Computed values

Formula, Symmetry, System, Functional, Remark, Result
CdPbS2, "I-42d, #122", -, PBEsol, -, hole mass (harmonic mean over directions) 1.594 m_e
Cu3La3Sb4, "I-43d, #220", -, HSE06, -, onset of strong absorption (10 per μm) 1.347 eV; reflectance at 589 nm 54.42 %; refractive index at 589 nm 4.615; extinction coefficient at 589 nm 2.996; refractive index at 193 nm 1.175; extinction coefficient at 193 nm 2.375
HfAlScMgO6, "R3, #146", using the MgAlGaHfO6 cell parameters, BLYP, -, computed band gap 4.66 eV
MoPt2S4Te2, C2/m, -, r2SCAN, -, volume 23.4 Å³/atom
Zr2HfBiN4, "P2/m, #10", -, PBEsol, without LO-TO splitting, highest zone-center phonon frequency 480 cm-1
NiPd3Mn4, "I4/mmm, #139", -, MACE-MPA-0 (machine-learned potential), doubtful: it relaxed to a cell whose proportions differ from the given one's by over 8%, bulk modulus 154 GPa
Ga2IrSc5, "I4/mmm, #139", -, PBEsol, without LO-TO splitting, highest zone-center phonon frequency 288 cm-1
InNiCo2, "P4/mmm, #123", -, r2SCAN, -, volume 13.1 Å³/atom
Ni2PuSi2, "I4/mmm, #139", -, HSE06, -, net magnetic moment 0.00 μB/atom
ordered Ga0.25Al0.75Sb, "P-43m, #215", -, LDA, -, volume 28.2 Å³/atom
vacancy-ordered double perovskite PtRb2Cl6, "Fm-3m, #225", under biaxial strain of -0.5% in the (001) plane, r2SCAN, without LO-TO splitting, highest zone-center phonon frequency 339 cm-1
ordered Cd0.75Zn0.25Se, "R3m, #160", -, LDA, -, computed band gap 0.60 eV
InSbSSe2, "P3m1, #156", "uniaxial ε_[11-20] = +1%, ε⊥ = 0", LDA, -, mean electron effective mass 0.19 m_e
Au2MnLi, "Fm-3m, #225", ++−− spin pattern, r2SCAN, -, computed band gap 0.00 eV
TaFePb2O6, "P4/mmm, #123", under biaxial strain of -1.2% in the (110) plane, r2SCAN, not the ground state, lattice constant a 3.980 Å; lattice constant c 8.006 Å; density 9.786 g/cm³; mean distance to the nearest neighbour 2.113 Å; shortest distance from Fe to its first shell of neighbours 1.990 Å; longest distance from Fe to its first shell of neighbours 2.038 Å
GaAgSeSO8, "C2/m, #12", "ordering with C2/m symmetry, 100% of pairs unlike", SCAN+rVV10, -, volume 12.5 Å³/atom